DFT results

Calculations on Cu4OSe [No. 215] with PBEsol yield a lattice parameter a of 4.674 Å, a density of 5.678 g/cm³, a mean NN distance of 1.896 Å and an average distance from Se to its 4 nearest neighbors of 2.216 Å.
With PBE, we obtain for NbTaLu2O8 [No. 3] a lattice parameter a of 5.089 Å, a b lattice parameter of 5.507 Å and a unit-cell parameter c of 5.265 Å.